Simulation summary

| crystal | space group | case | method | remark | energy of substitution [eV] |
|---|---|---|---|---|---|
| CdZn5O6 | P3m1 | Cu substituting for Zn (site 2 of 5), 1 in 15 | PBE | doubtful | 2.58 |
| zirconium titanium carbide ZrTi₂C₃ | P3̄m1 | P_C (next to 3 Ti and 3 Zr), 1/12 substitution | PET-OMAD-S (machine-learned potential) | - | 0.30 |
| niobium tungsten molybdenum sulfide NbW₂MoS₈ | Pmm2 | Br_S (next to 2 Mo and 1 W), 1/32 substitution | r2SCAN | doubtful: it includes the strain energy of another functional's geometry | 0.81 |
| Ni-Ru-Al compound NiRu₃Al₄ | Im3̄m | Pd_Ni, 1/4 substitution | PET-OMat-S (machine-learned potential) | - | -0.56 |
| chromium oxide Cr₂O₃ | R3̄c | Cl_O, 1/24 substitution | r2SCAN | doubtful: it includes the strain energy of another functional's geometry | 5.48 |
| ordered Sn₀.₂₅Si₀.₇₅ | P3̄m1 | B_Si (next to 4 Si), 1/24 substitution | MACE-MPA-0 (machine-learned potential) | - | 1.19 |
| Pt-Al compound PtAl₂ | I4/mmm | Cu_Pt, +1% biaxial strain in the (001) plane, 1/8 doping | PBE | doubtful: it includes the strain energy of another functional's geometry | 2.11 |
| MgSiN2 | R-3m | In substituting for Mg, 1 in 7 | PBE+D3 | - | 6.28 |
| gallium telluride Ga₇Te₁₀ | R32 | Cl_Te (site 2 of 5), 1/20 substitution | PBE | - | -0.38 |
| cubic ReO₃ | - | N_O, 1/24 substitution | SevenNet-0 (machine-learned potential) | - | 3.21 |
| HPbOCl | Pnma | Sb substituting for Pb, 1 in 8 | LDA | doubtful: it includes the strain energy of another functional's geometry | 1.98 |
| AlTaCSi | R3m | Ge_Si, 1/7 substitution | revTPSS | doubtful: it includes the strain energy of another functional's geometry | -0.02 |
| niobium titanium carbide NbTi₃C₄ | R3̄m | N_C (next to 6 Ti), 1/16 substitution | SCAN | doubtful: it includes the strain energy of another functional's geometry | -2.09 |
| zinc-blende SiGe | F-43m | As substituting for Ge, 1 in 16 | PBEsol | doubtful: it includes the strain energy of another functional's geometry | 0.63 |
| B1 CdS | - | Hg_Cd, 1/16 substitution | PBEsol | - | 0.99 |
| GeSb₂Te₄ | R3m | Bi_Te (next to 3 Sb), 1/16 substitution | PET-OMat-S (machine-learned potential) | doubtful: it includes the strain energy of another functional's geometry | 0.21 |
| Heusler LuAu₂In | - | Ag_In, 1/8 substitution | PBE | doubtful | 0.29 |
| Hf₅VC₂N₄ | Cm | Ta_Hf (site 3 of 5), 1/15 substitution | PET-OMat-S (machine-learned potential) | - | 1.67 |
| ordered ScGa₀.₅Al₀.₅O₃ | R3 | Pb_Sc (site 1 of 2), 1/8 substitution | AM05 | doubtful: it includes the strain energy of another functional's geometry | 7.94 |
| ordered Sn₀.₃₇₅Si₀.₆₂₅ | P3m1 | B_Si (site 3 of 5), 1/20 substitution | LDA | - | 0.53 |
| titanium cobalt nickel silicide TiCoNiSi₆ | P3m1 | Ge_Si (next to 3 Co, 6 Si and 1 Ti), 1/24 substitution | PET-MAD-S 1.6 (machine-learned potential) | - | 0.57 |
| 6H-ZnS | P63mc | Al substituting for Zn (site 2 of 3), 1 in 18 | PET-OMat-S (machine-learned potential) | - | 0.16 |
| Cd4HgS5 | Cm | N substituting for S (site 3 of 5), 1 in 15 | SevenNet-0 (machine-learned potential) | - | 3.26 |
| Sb₂STe₂ | P1 | Sn_Sb (site 4 of 6), 1/12 substitution | MACE-MPA-0+D3(BJ) (machine-learned potential) | - | -0.34 |